zinc-blende GaAs (F-43m), Ge on Ga's site
functional: r2SCAN with HSE06 band edges
remark: this method missed its lab check
most positive stable charge state: 1 e
lowest stable charge state q: 0.00 e

B-niobium pentoxide (C2/c), H atom occupying an O lattice site (H_{O}), occupying 8f with 2 Nb neighbours at an average 1.94 Å
functional: r2SCAN with HSE06 band edges
remark: a further charge may be stable; this method missed its lab check
most positive stable charge state: 1 e
lowest stable charge state q: 0.00 e

substitutional NO on the Se site in a freestanding 2H-WSe2 monolayer
functional: dielectric-dependent range-separated hybrid r2SCAN
maximum stable charge state: 1 e
minimum stable defect charge q_min: -1 e

YAG (YAG) (Ia-3d), interstitial Mo atom (Mo_{i})
functional: DD-RSH-CAM
remark: a lower state may be missing; a further charge may be stable; the carriers may be the host's own; a charge may not be stable; this method missed its lab check
most positive stable charge state: 6 e